Calculated properties

Task: estimate the PBEsol+DMFT result for the titanium iron telluride Ti₃FeTe₆ (R3̄).
Answer: largest lasting magnetic moment of any d shell in the paramagnetic regime 1.318 μ_B, highest instantaneous on-site magnetic moment of the d electrons 2.052 μ_B and QP mass enhancement 1.834

Task: estimate the PBEsol+DMFT result for the titanium scandium bromide TiScBr₆ (R3̄) (on the lattice of TiGaBr6).
Answer: largest lasting magnetic moment of any d shell in the paramagnetic regime 0.996 μ_B and highest instantaneous on-site magnetic moment of the d electrons 1.444 μ_B

Q: What does PBEsol+DMFT give for Fe₇Pd intermetallic (I4/mmm)?
A: The largest lasting magnetic moment of any d shell in the paramagnetic regime is 2.104 μ_B and the highest instantaneous on-site magnetic moment of the d electrons is 2.512 μ_B.

Task: estimate the PBEsol+DMFT result for Rh₂Co₃ intermetallic (I4/mmm).
Answer: largest lasting magnetic moment of any d shell in the paramagnetic regime 0.926 μ_B, highest instantaneous on-site magnetic moment of the d electrons 1.664 μ_B and QP mass enhancement 2.254

Q: What does PBEsol+DMFT give for Gd2NiZn3 (Pmm2) (-0.75% uniaxial strain along [010])?
A: The largest lasting magnetic moment of any d shell in the paramagnetic regime is 0.046 μ_B, the highest instantaneous on-site magnetic moment of the d electrons is 0.990 μ_B and the QP mass enhancement is 1.048.

Q: What does PBEsol+DMFT give for the iron tin silicide Fe₆SnSi (P4/mmm)?
A: The largest lasting magnetic moment of any d shell in the paramagnetic regime is 2.389 μ_B and the highest instantaneous on-site magnetic moment of the d electrons is 2.629 μ_B.

Task: estimate the PBEsol+DMFT result for Hf3TiN2 (Amm2) (+0.5% biaxial strain in the (001) plane).
Answer: largest lasting magnetic moment of any d shell in the paramagnetic regime 0.091 μ_B, highest instantaneous on-site magnetic moment of the d electrons 1.504 μ_B and QP mass enhancement 1.055

Q: What does PBEsol+DMFT give for Ge1 N1 Ti2 (P6₃/mmc)?
A: The largest lasting magnetic moment of any d shell in the paramagnetic regime is 0.097 μ_B, the highest instantaneous on-site magnetic moment of the d electrons is 1.560 μ_B and the QP mass enhancement is 1.173.

Task: estimate the PBEsol+DMFT result for Pt2Pd8MgInGe2 (I4/mmm) (+3.6% biaxial strain in the (001) plane, other dimensions held).
Answer: largest lasting magnetic moment of any d shell in the paramagnetic regime 0.022 μ_B, highest instantaneous on-site magnetic moment of the d electrons 0.687 μ_B and QP mass enhancement 1.020

Q: What does PBEsol+DMFT give for RuVCoGa intermetallic (F4̄3m) (on the lattice of RuFeCoGa)?
A: The largest lasting magnetic moment of any d shell in the paramagnetic regime is 0.590 μ_B, the highest instantaneous on-site magnetic moment of the d electrons is 1.794 μ_B and the QP mass enhancement is 1.729.

Task: estimate the PBEsol+DMFT result for the nickel thallium arsenide Ni₅TlAs (P4/mmm).
Answer: largest lasting magnetic moment of any d shell in the paramagnetic regime 0.069 μ_B, highest instantaneous on-site magnetic moment of the d electrons 0.986 μ_B and QP mass enhancement 1.469

Task: estimate the PBEsol+DMFT result for C1 Cr1 N2 W2 (I4/mmm).
Answer: largest lasting magnetic moment of any d shell in the paramagnetic regime 0.632 μ_B, highest instantaneous on-site magnetic moment of the d electrons 2.041 μ_B and QP mass enhancement 1.345

Q: What does PBEsol+DMFT give for cobalt mononitride (CoN) (F4̄3m)?
A: The largest lasting magnetic moment of any d shell in the paramagnetic regime is 0.282 μ_B, the highest instantaneous on-site magnetic moment of the d electrons is 1.641 μ_B and the QP mass enhancement is 1.455.

Q: What does PBEsol+DMFT give for WRu₈ intermetallic (I4/mmm)?
A: The largest lasting magnetic moment of any d shell in the paramagnetic regime is 0.136 μ_B, the highest instantaneous on-site magnetic moment of the d electrons is 1.585 μ_B and the QP mass enhancement is 1.198.

Q: What does PBEsol+DMFT give for dicobalt nitride (Co₂N) (P3̄1m)?
A: The largest lasting magnetic moment of any d shell in the paramagnetic regime is 0.326 μ_B, the highest instantaneous on-site magnetic moment of the d electrons is 1.551 μ_B and the QP mass enhancement is 1.698.

Task: estimate the PBEsol+DMFT result for the nickel antimonide Ni₃Sb (I4/mmm).
Answer: largest lasting magnetic moment of any d shell in the paramagnetic regime 0.087 μ_B, highest instantaneous on-site magnetic moment of the d electrons 0.965 μ_B and QP mass enhancement 1.455

Task: estimate the PBEsol+DMFT result for Co4Ni4N (I4/mmm) (+3.6% uniaxial strain along [001]).
Answer: largest lasting magnetic moment of any d shell in the paramagnetic regime 0.763 μ_B, highest instantaneous on-site magnetic moment of the d electrons 1.602 μ_B and QP mass enhancement 2.452

Task: estimate the PBEsol+DMFT result for Mo₂Au intermetallic (I4/mmm) (on the lattice of Ta2Au).
Answer: largest lasting magnetic moment of any d shell in the paramagnetic regime 0.190 μ_B, highest instantaneous on-site magnetic moment of the d electrons 1.821 μ_B and QP mass enhancement 1.167

Task: estimate the PBEsol+DMFT result for the copper molybdenum chloride Cu₂MoCl₆ (R3̄) (remark: doubtful: differences from other cells or methods may come from unequal k-meshes, smearings or other settings).
Answer: largest lasting magnetic moment of any d shell in the paramagnetic regime 2.045 μ_B and highest instantaneous on-site magnetic moment of the d electrons 2.525 μ_B

Task: estimate the PBEsol+DMFT result for Ba1 Fe1 La1 Nb1 O6 (Cm).
Answer: largest lasting magnetic moment of any d shell in the paramagnetic regime 3.812 μ_B and highest instantaneous on-site magnetic moment of the d electrons 3.842 μ_B

Task: estimate the PBEsol+DMFT result for the rubidium manganese bromide Rb₂MnBr₄ (Fmmm) (+1% uniaxial strain along [001]).
Answer: largest lasting magnetic moment of any d shell in the paramagnetic regime 4.854 μ_B and highest instantaneous on-site magnetic moment of the d electrons 4.868 μ_B

Task: estimate the PBEsol+DMFT result for the tantalum niobium molybdenum carbide TaNb₂MoC₄ (Cm).
Answer: largest lasting magnetic moment of any d shell in the paramagnetic regime 0.085 μ_B, highest instantaneous on-site magnetic moment of the d electrons 1.732 μ_B and QP mass enhancement 1.062

Q: What does PBEsol+DMFT give for Mo3GeSi5 (I4mm)?
A: The largest lasting magnetic moment of any d shell in the paramagnetic regime is 0.059 μ_B, the highest instantaneous on-site magnetic moment of the d electrons is 1.682 μ_B and the QP mass enhancement is 1.057.

Q: What does PBEsol+DMFT give for RhPd₃ intermetallic (Pmmn) (on the lattice of RhNi3)?
A: The largest lasting magnetic moment of any d shell in the paramagnetic regime is 0.275 μ_B, the highest instantaneous on-site magnetic moment of the d electrons is 1.248 μ_B and the QP mass enhancement is 1.232.

Task: estimate the PBEsol+DMFT result for B2 Fe5 Si1 (I4/mcm).
Answer: largest lasting magnetic moment of any d shell in the paramagnetic regime 0.953 μ_B, highest instantaneous on-site magnetic moment of the d electrons 1.940 μ_B and QP mass enhancement 2.274

Q: What does PBEsol+DMFT give for PdGa2F8 (C2/m) (at 4 GPa)?
A: The largest lasting magnetic moment of any d shell in the paramagnetic regime is 1.877 μ_B and the highest instantaneous on-site magnetic moment of the d electrons is 1.907 μ_B.

Task: estimate the PBEsol+DMFT result for CrRuFeAl intermetallic (F4̄3m).
Answer: largest lasting magnetic moment of any d shell in the paramagnetic regime 1.210 μ_B, highest instantaneous on-site magnetic moment of the d electrons 2.289 μ_B and QP mass enhancement 2.156

Task: estimate the PBEsol+DMFT result for TaPd₈ intermetallic (I4/mmm).
Answer: largest lasting magnetic moment of any d shell in the paramagnetic regime 0.026 μ_B, highest instantaneous on-site magnetic moment of the d electrons 0.726 μ_B and QP mass enhancement 1.052

Task: estimate the PBEsol+DMFT result for the titanium cobalt arsenide TiCo₂As₂ (P3̄m1).
Answer: largest lasting magnetic moment of any d shell in the paramagnetic regime 0.193 μ_B, highest instantaneous on-site magnetic moment of the d electrons 1.620 μ_B and QP mass enhancement 1.342

Q: What does PBEsol+DMFT give for Hf₂Mn₃Fe intermetallic (R3̄m) (+2.25% biaxial strain in the (10-10) plane)?
A: The largest lasting magnetic moment of any d shell in the paramagnetic regime is 0.909 μ_B, the highest instantaneous on-site magnetic moment of the d electrons is 2.224 μ_B and the QP mass enhancement is 1.899.

Q: What does PBEsol+DMFT give for N2 Pb1 Si1 Ti4 (P2/m)?
A: The largest lasting magnetic moment of any d shell in the paramagnetic regime is 0.162 μ_B, the highest instantaneous on-site magnetic moment of the d electrons is 1.569 μ_B and the QP mass enhancement is 1.200.

Q: What does PBEsol+DMFT give for SrRhNiBiSb (P4/nmm) (+4.5% shear strain between [100] and [001])?
A: The largest lasting magnetic moment of any d shell in the paramagnetic regime is 0.117 μ_B, the highest instantaneous on-site magnetic moment of the d electrons is 1.132 μ_B and the QP mass enhancement is 1.169.